Within revPBE, ZrMoO₅ in Pm, No. 6 (+1% biaxial strain in the (010) plane) (remark: doubtful: the k-points may have missed a band edge, or a crossing of bands) is found to have an electron band mass of 0.74 mₑ.